Computed values

Calculations on ordered BiI0.5Cl0.5 (C2/m) with r2SCAN+D3 yield a crystal density of 6.55 g/cm^3. Calculations on Ni3In2Ga (P6/mmm) with r2SCAN+rVV10 yield a crystal density of 8.28 g/cm^3, an energy relative to the most stable decomposition products of 57 meV per atom, a cohesion energy of 4.08 eV/atom and a DOS at the Fermi level of 0.36 per eV per atom. Calculations on RaCuSF (P4/nmm) with r2SCAN+rVV10 yield a crystal density of 7.11 g/cm^3, an energy relative to the most stable decomposition products of 6 meV per atom and a cohesion energy of 4.66 eV/atom. Calculations on Ac2RhTl4In4 (P4/mmm) with DFT (r2SCAN) yield a crystal density of 10.04 g/cm^3, an energy relative to the most stable decomposition products of 6 meV per atom, a cohesion energy of 3.21 eV/atom and a DOS at the Fermi level of 0.39 per eV per atom. With DFT (r2SCAN), we obtain for SrNi2Si (P63/mmc) a crystal density of 5.29 g/cm^3, an energy relative to the most stable decomposition products of 13 meV per atom, a cohesion energy of 4.44 eV/atom and a DOS at the Fermi level of 0.53 per eV per atom. Calculations on Au2PbP2 (Cmcm) with DFT (r2SCAN) yield a crystal density of 10.41 g/cm^3, an energy relative to the most stable decomposition products of -37 meV per atom, a cohesion energy of 3.47 eV/atom and a DOS at the Fermi level of 0.34 per eV per atom. With DFT (r2SCAN), we obtain for TiCo2Zn (Fm-3m) a crystal density of 7.86 g/cm^3, an energy relative to the most stable decomposition products of -33 meV per atom, a cohesion energy of 4.19 eV/atom and a DOS at the Fermi level of 0.44 per eV per atom. In the lab, TeO2 (P41212) shows a cohesive energy of 241.8 kcal/mol. In the lab, TeO2 (paratellurite, P41212) shows a density of 6.018 g/cm³ (298 K, X-ray diffraction). With DFT (PBE), we obtain for TeO2 (Pbcn) a crystal density of 5.14 g/cm^3, an energy relative to the most stable decomposition products of -98 meV per atom and a cohesion energy of 3.88 eV/atom.